crystal & symmetry & system & theory & remark & result \\
\hline
beta-Ga$_2$O$_3$ & - & Li$_\text{Ga}$–Ti$_\text{Ga}$ center, charge +1, spin 1, on the Ga site with 4 O at a mean 1.84 Å and the Ga site with 6 O at a mean 2.00 Å, about C1 symmetry, nucleus: Ti with 6 O at 1.75 to 2.21 Å, part of the defect, 4.55 Å from the atom with the most spin & r2SCAN on HSE06 geometries & transition-metal guests' couplings missed their lab check; in a test radical the isotropic part was over 25% off the all-electron value & A$_{iso}$(⁴⁷Ti) -0.01 MHz; dipolar hyperfine constant T for ⁴⁷Ti (A∥ = a$_{iso}$ + 2T) -0.06 MHz \\
zinc-blende GaAs & F-43m & As on Ga's site next to Ga on As's site, charge +1, spin 1/2, about Cs symmetry, nucleus: As with 4 Ga at 2.45 to 2.46 Å, 8.0 Å from the atom with the most spin, mean of 2 alike & PBEsol on HSE06 geometries & probably depends on the cell's size; sensitive to the k-mesh; rough, as it's sensitive to the k-mesh & ⁷⁵As nuclear quadrupole coupling constant -9.09 MHz \\
rhombohedral Bi2Se3 & R-3m & P on Se's site, on the 6c site with 3 Bi neighbours at a mean 2.85 Å, with the pure elements as reservoirs & rev-vdW-DF2 with HSE06 band edges & not checked against measurements & formation energy with the Fermi level at midgap 1.43 eV; stable charge state q at midgap E$_F$ -1 e \\
bare Ni(111) & - & N atom (in H3N2; bonded to H and N, and to 2 Ni of the surface) of the adsorbed product of the step N2H4 → NHNH2* + H* (N2H4 dissociates at a bond to H), coverage 1.20 per nm² & RPBE ΔSCF on r2SCAN+rVV10 geometries & not checked against measurements; the product may have lower forms & N 1s binding energy shift with respect to N bound to 2 H and another N in gaseous N$_2$H$_4$ (adsorbate-free surface's work function added) -2.07 eV \\